DFT results

Calculations on YAuSO (Cm) with GGA-PBEsol yield a static dielectric constant ε0 of 11.2.
Calculations on K2AuI (Fm-3m) with GGA-PBEsol yield a static dielectric constant ε0 of 8.9.
With GGA-PBEsol, we obtain for ordered Mg0.5Zn0.5Se (R-3m) (remark: doubtful) a static dielectric constant ε0 of 35.1.
Calculations on ordered Mg0.75Zn0.25Te (P-43m) (+3% biaxial strain parallel to (111)) with GGA-PBEsol yield a static dielectric constant ε0 of 9.2.
Calculations on Sr3Ti2SnO9 (P-3m1) (uniaxial [11-20] strain of -2.4%) with GGA-PBEsol yield a static dielectric constant ε0 of 129.7.
Calculations on SrSnO3 (Imma) (under +0.75% shear between [010] and [100]) with r²SCAN yield a static dielectric constant ε0 of 17.1. Experimentally, unstrained SrSnO3 (Pnma) has a static permittivity of 12 (ceramic).
With r²SCAN+D3(BJ)-ATM, we obtain for alpha-PbO2-type SnO2 (Pbcn) a static dielectric constant ε0 of 11.6. As measured, SnO2 (P42/mnm) has a static permittivity of 9 (ceramic).
Calculations on RbN3 (P4/mmm) with GGA-PBEsol yield a static dielectric constant ε0 of 6.4.
With GGA-PBEsol, we obtain for Ga4AlBN6 (R3) (uniaxial [0001] strain of +2%) a static dielectric constant ε0 of 10.6.
With r²SCAN, we obtain for Ba3Mg3SbAs2H3 (R3) a static dielectric constant ε0 of 14.3.
Calculations on 8H-SiC (P63mc) (+1.5% uniaxial strain along [1-100]) with r²SCAN+D3(BJ)-ATM yield a static dielectric constant ε0 of 9.9. In experiments on unstrained SiC (α, P63mc), the static permittivity is 9.7 (298 K).
Calculations on ordered ZnS0.6Se0.2Te0.2 (Imm2) with GGA-PBEsol (remark: doubtful) yield a static dielectric constant ε0 of 10.1.